DFT results

NH2/NH-terminated β-Si3N4(0001) (6.0 and 6.0 nm⁻², respectively), reaction N-H* + GeF4 → N-GeF3* + HF (first ligand exchange), 1.50 nm² cell; r2SCAN+rVV10; TS bond length of the new Ge-N bond 1.84 Å; TS bond length of the scissile N-H bond 1.29 Å; TS bond length of the scissile Ge-F bond 2.34 Å; lower limit of the transition-state imaginary vibrational frequency 472 cm-1